Computed values

compound; symmetry; functional; theoretical electronic band gap [eV]
GeSiO4; C2221; HSE06@PBE; 6.31